Calculated properties

| Formula | Space group | Method | Remark | Energy of mixing from La3NbO7 and Y3NbO7 in the Cmcm structure [meV/atom] |
|---|---|---|---|---|
| La2YNbO7 | Ama2 | GGA-PBEsol | doubtful: the cell and its end members may not have kept one structure | -13.91 |